Calculations on zirconium nitride (ZrN) (space group #194) (-0.5% (0001) biaxial strain) with LDA yield an average DOS within approximately ±0.2 eV of the Fermi level of 0.278 states/eV per atom.
Calculations on a 2D sheet of SnIn2Se2Te2 with rVV10 yield an average DOS within approximately ±0.2 eV of the Fermi level of 0.327 states/eV per atom.
With PBEsol, we obtain for magnesium boride (MgB2) (space group #191) (constrained to the HoB2 lattice) an average DOS within approximately ±0.2 eV of the Fermi level of 0.263 states/eV per atom and an average electron speed at the Fermi level of 7.868 10⁵ m/s.
Calculations on a 2D sheet of ZrSeTe (in-plane uniaxial ε = +0.8%, ⊥ shortest lattice translation) with PBEsol yield an average DOS within approximately ±0.2 eV of the Fermi level of 0.266 states/eV per atom, a strain-induced change in total energy of 0.144 meV per atom and a uniaxial stress (tension positive) of 0.315 N/m.
Calculations on a 2D sheet of tungsten hafnium telluride (WHfTe4) with r2SCAN+rVV10 yield an average DOS within approximately ±0.2 eV of the Fermi level of 0.587 states/eV per atom.
Calculations on Au5Ag2 (space group R-3m) (+1.5% biaxial strain in the (0001) plane) with PBEsol yield an average DOS within approximately ±0.2 eV of the Fermi level of 0.293 states/eV per atom.
With rSCAN, we obtain for iron nickel phosphide (Fe3NiP4) (space group #6) an average DOS within approximately ±0.2 eV of the Fermi level of 0.311 states/eV per atom.
Calculations on cobalt silicide (Co2Si) (space group #194) (at 6 GPa) with vdW-DF-cx yield an average DOS within approximately ±0.2 eV of the Fermi level of 0.859 states/eV per atom.
With PBE, we obtain for the Au-Cu-Sn compound AuCuSn2 (space group #58) (-1% [010] uniaxial strain) an average DOS within approximately ±0.2 eV of the Fermi level of 0.333 states/eV per atom, a strain-induced change in total energy of 0.261 meV per atom and a uniaxial tensile stress (negative in compression) of -0.514 GPa.
Calculations on the Nb-Ru-Co-Cu compound NbRuCo3Cu3 (space group #115) with PBE yield an average DOS within approximately ±0.2 eV of the Fermi level of 0.926 states/eV per atom, a degree of spin polarisation around E_F of -43.43 % and a max. atomic spin moment m_s of 1.341 μ_B.
With rev-vdW-DF2, we obtain for Pt3PdGe2Si2 (space group #6) (uniaxial strain ∥ [100]: +1.6%, transverse dimensions constant) an average DOS within approximately ±0.2 eV of the Fermi level of 0.259 states/eV per atom.
With revPBE, we obtain for B2 ZrRu (space group Pm-3m) (at 20 GPa) an average DOS within approximately ±0.2 eV of the Fermi level of 0.292 states/eV per atom and an average electron speed at the Fermi level of 6.803 10⁵ m/s.
Calculations on the Fe-Co-Ni compound FeCo2Ni (space group #123) with PBE yield an average DOS within approximately ±0.2 eV of the Fermi level of 1.183 states/eV per atom, an average electron speed at the Fermi level of 2.634 10⁵ m/s, a degree of spin polarisation around E_F of -69.77 % and a max. atomic spin moment m_s of 2.498 μ_B.
Calculations on CsCl-type LaZn (space group #221) (-2% (111) biaxial strain) with PBEsol yield an average DOS within approximately ±0.2 eV of the Fermi level of 1.045 states/eV per atom and an average electron speed at the Fermi level of 4.162 10⁵ m/s.
Calculations on cesium mercury bromide (CsHgBr3) (space group #221) (at 0.5 GPa) with LDA yield an average DOS within approximately ±0.2 eV of the Fermi level of 0.161 states/eV per atom.
Calculations on the Ir-Ni-Au compound IrNi2Au (space group #47) (at 4.5 GPa) with PBE yield an average DOS within approximately ±0.2 eV of the Fermi level of 1.472 states/eV per atom, an average electron speed at the Fermi level of 2.056 10⁵ m/s, a degree of spin polarisation around E_F of 0.98 % and a max. atomic spin moment m_s of 0.267 μ_B.
Calculations on PbZnSSe (space group #123) with AM05 yield an average DOS within approximately ±0.2 eV of the Fermi level of 0.217 states/eV per atom and an average electron speed at the Fermi level of 7.178 10⁵ m/s.
With LDA, we obtain for the Ti-Mn-Fe compound Ti2MnFe (space group #123) an average DOS within approximately ±0.2 eV of the Fermi level of 0.760 states/eV per atom, an average electron speed at the Fermi level of 3.556 10⁵ m/s, a degree of spin polarisation around E_F of -17.66 % and a max. atomic spin moment m_s of 0.424 μ_B.
Calculations on zirconium silicide (ZrSi2) (space group #70) (constrained to the TiSi2 lattice) with PBE yield an average DOS within approximately ±0.2 eV of the Fermi level of 0.307 states/eV per atom.
Calculations on the Ag-Cu-Al compound Ag4CuAl5 (space group #187) with r2SCAN+D4 yield an average DOS within approximately ±0.2 eV of the Fermi level of 0.236 states/eV per atom.
With LAK, we obtain for PtCuAl4 (space group Cmmm) an average DOS within approximately ±0.2 eV of the Fermi level of 0.307 states/eV per atom.
Calculations on TiReS2Se2 (space group #187) (under biaxial strain of -2.25% in the (0001) plane, other dimensions fixed) with PBE+D3(BJ) yield an average DOS within approximately ±0.2 eV of the Fermi level of 0.805 states/eV per atom, a degree of spin polarisation around E_F of 10.87 %, a strain-induced change in total energy of 8.469 meV per atom and an average in-plane stress (σ_xx + σ_yy)/2 (tensile > 0) of -2.912 GPa.
With PW91, we obtain for hexagonal BaVS3 (space group #194) an average DOS within approximately ±0.2 eV of the Fermi level of 0.695 states/eV per atom.
With PBEsol, we obtain for TiTaGe2Si2 (space group #22) (uniaxial strain ∥ [100]: -2.25%, transverse dimensions constant) an average DOS within approximately ±0.2 eV of the Fermi level of 0.272 states/eV per atom, a strain-induced change in total energy of 8.733 meV per atom and a uniaxial tensile stress (negative in compression) of -8.369 GPa.
With PBEsol, we obtain for indium gallium telluride (InGaTe3) (space group #12) an average DOS within approximately ±0.2 eV of the Fermi level of 0.206 states/eV per atom.
Calculations on PdPb2 (space group I4/mcm) with r²SCAN yield an average DOS within approximately ±0.2 eV of the Fermi level of 0.485 states/eV per atom.
With r²SCAN, we obtain for B1 CdTe an average DOS within approximately ±0.2 eV of the Fermi level of 0.341 states/eV per atom and an average electron speed at the Fermi level of 5.074 10⁵ m/s.
Calculations on GaSbP2 (space group P-4m2) with r²SCAN yield an average DOS within approximately ±0.2 eV of the Fermi level of 0.452 states/eV per atom and an average electron speed at the Fermi level of 5.650 10⁵ m/s.
Calculations on NbWSi4 (space group Amm2) (+1.2% biaxial strain in the (010) plane) with r²SCAN yield an average DOS within approximately ±0.2 eV of the Fermi level of 0.534 states/eV per atom and an average in-plane stress (σ_xx + σ_yy)/2 (tensile > 0) of 4.002 GPa.
With r2SCAN+SOC, we obtain for LiAgAsCl (space group #59) (remark: doubtful: the k-mesh, or the interpolation on it, may be too coarse) an average DOS within approximately ±0.2 eV of the Fermi level of 0.213 states/eV per atom.
Calculations on Ta3Co3Ge2Si (space group #174) with LDA yield an average DOS within approximately ±0.2 eV of the Fermi level of 0.789 states/eV per atom.
Calculations on Co7Ni (space group Pmm2) (+1.5% biaxial strain in the (001) plane) with LAK yield an average DOS within approximately ±0.2 eV of the Fermi level of 0.708 states/eV per atom, a degree of spin polarisation around E_F of -69.10 % and a max. atomic spin moment m_s of 1.919 μ_B.